Simulation summary

| Formula | Space group | System | Functional | Remark | Result |
|---|---|---|---|---|---|
| RuPtNi2Al2 | P4mm | - | PET-OMat-S (machine-learned potential) | - | Hill-averaged shear modulus GH 68.51 GPa; isotropic Young's modulus in the Voigt–Reuss–Hill (VRH) scheme 183.4 GPa; elastic constant C11 265.8 GPa; elastic constant C12 137.3 GPa; elastic constant C13 175.9 GPa; elastic constant C33 199.0 GPa |
| (001) tetragonal IrRh2 surface | I41/amd | 5.7 Å film | r²SCAN | - | work function φ 5.2 eV |
| orthorhombic Ti4MoSi3 | Cmmm | neutral antisite Ti on the Mo sublattice, 32-atom cell, from the pure elements | r²SCAN | - | defect formation energy -0.1 eV |
| V2CoNi2Si4 | I4mm | - | r²SCAN | - | minimum optical phonon frequency ω_min at the Γ point (imaginary modes negative) 128.3 cm⁻¹ |
| (001) orthorhombic TaRh2 surface | Cmcm | 7.8 Å film | HSE06 | - | average DOS within approximately ±0.2 eV of the Fermi level 0.505 states/eV per atom |
| TiPd2 | I4/mmm | As substituting for Pd, 1 in 18 | r²SCAN | - | average DOS within approximately ±0.4 eV of the Fermi level 0.508 states/eV per atom |
| orthorhombic KNaPdS2 | Cmc21 | - | r²SCAN | - | electron effective mass 0.77 m_e |
| monoclinic Zr2Pt2Ga | C2/c | - | HSE06 | doubtful: it includes the strain energy of another functional's geometry | heat of formation -1.1 eV atom⁻¹ |